Calculated properties

Compound & Symmetry & Case & Functional & Remark & ΔE$_{sub}$ [eV] \\
\hline
ε-FeSi-type NiSi & - & Co$_{\mathrm{Si}}$, 1 out of 16 & r²SCAN+rVV10 & - & -1.05 \\
VNi & P4/nmm & Co substituting for Ni, 1 in 16 & r²SCAN & - & 0.31 \\
gupeiite (Fe$_{3}$Si) & - & Ta$_{\mathrm{Fe}}$ (next to 4 Fe and 4 Si), 1 out of 24 & BEEF-vdW & doubtful: it includes the strain energy of another functional's geometry & 0.91 \\
BaCu$_{2}$GeSe$_{4}$ & P3$_{1}$21 & Hg$_{\mathrm{Cu}}$, 1 out of 6 & SCAN & doubtful: it includes the strain energy of another functional's geometry & 0.88 \\
Sr$_{2}$Pd$_{4}$P$_{3}$ & I$\bar{4}$m2 & Te$_{\mathrm{P}}$ (4-fold site), 1 out of 15 & HSE & - & 0.21 \\
Ga2SeS & - & Bi substituting for Se in a sheet, 1 in 8 & r²SCAN & - & 2.64 \\
1T-HfS$_{2}$ & - & Er$_{\mathrm{Hf}}$, 1 out of 9 & rVV10 & - & 0.34 \\
Pb$_{7}$SnSe$_{3}$Te$_{5}$ & P1 & Na$_{\mathrm{Pb}}$ (site 2 of 7), 1 out of 14 & rev-vdW-DF2 & doubtful: it includes the strain energy of another functional's geometry & -0.41 \\
hexagonal LiO & P6$_{3}$/mmc & K$_{\mathrm{Li}}$ (site 2 of 2), 1 out of 16 & LDA & doubtful: it includes the strain energy of another functional's geometry & 3.98 \\
LaTa$_{4}$O$_{12}$ & Im$\bar{3}$m & Nb$_{\mathrm{Ta}}$, 1 out of 8 & r²SCAN & - & 0.82 \\
ZnMoO$_{4}$ & P2/c & Ag$_{\mathrm{Zn}}$, 1 out of 4 & HSE & doubtful: this method may have relaxed the cell to another structure than the given one & 3.82 \\
LiNi$_{2}$P$_{2}$ & I4/mmm & Mg$_{\mathrm{Li}}$, 1 out of 5 & r²SCAN+SOC & - & 0.21 \\
Ga3Al5P5Sb3 & Pmm2 & B substituting for Al (site 2 of 5), 1 in 10 & HSE & doubtful: it includes the strain energy of another functional's geometry & 1.88 \\
HfZr$_{3}$N$_{2}$ & Cmmm & Sn$_{\mathrm{Hf}}$, 1 out of 4 & r²SCAN+SOC & - & 3.01 \\
Cu$_{9}$SbAs$_{2}$S$_{12}$ & I$\bar{4}$2m & Ge$_{\mathrm{As}}$, 1 out of 4 & r²SCAN & - & -1.24 \\
ZrNbV4 & F-43m & Sc substituting for Zr, 1 in 4 & LDA & doubtful: it includes the strain energy of another functional's geometry & 0.70 \\
beta-Ge$_{3}$N$_{4}$ & - & Ni$_{\mathrm{Ge}}$, 1 out of 18 & MACE-MPA-0 (machine-learned potential) & - & 3.62 \\
Rh7Ga & Fm-3m & Sn substituting for Ga, 1 in 4 & MACE-MPA-0 (machine-learned potential) & - & 0.24 \\
TiV$_{5}$Sb$_{2}$ & P$\bar{4}$m2 & Bi$_{\mathrm{Sb}}$, 1 out of 8 & r²SCAN+D3(BJ)+SOC & doubtful: it includes the strain energy of another functional's geometry & 1.55 \\
Sc$_{2}$C & P$\bar{3}$m1 & Ta$_{\mathrm{Sc}}$, 1 out of 18 & r²SCAN-L & doubtful: it includes the strain energy of another functional's geometry & 0.25 \\
Sr$_{2}$RuRhO$_{6}$ & R$\bar{3}$ & Na$_{\mathrm{Sr}}$, 1 out of 6 & MACE-MPA-0 (machine-learned potential) & - & 3.27 \\
BaIrIn$_{4}$ & Pmma & Pb$_{\mathrm{In}}$ (next to 2 Ir), 1 out of 16 & LDA & doubtful: it includes the strain energy of another functional's geometry & 0.71 \\
In$_{2}$Ga$_{3}$Al$_{3}$P$_{8}$ & Pm & Ti$_{\mathrm{Al}}$ (site 2 of 3), 1 out of 6 & GGA-PBEsol & - & 0.89 \\
Mg$_{3}$TaPd$_{4}$ & P4/mmm & vanadium-on-Ta substitution, 1 out of 4 & r²SCAN+D3(BJ)-ATM & doubtful: it includes the strain energy of another functional's geometry & 0.15 \\